According to DFT (r2SCAN), Al4 Nb1 Ru5 (P4/mmm, no. 123) (P = 5 GPa) has a volume per atom of 13.6 A^3/atom.
According to DFT (r2SCAN), Fe2Mn7 (P-62m) has a volume per atom of 10.3 A^3/atom.
At the MACE-MPA-0 (machine-learned potential) level, PdCoNi4 (Pmmm) shows a volume per atom of 11.8 A^3/atom.
According to PET-OMat-S+D3(BJ) (machine-learned potential), AsOFCl2 (P21/c) (at 4 GPa) has a volume per atom of 18.5 A^3/atom.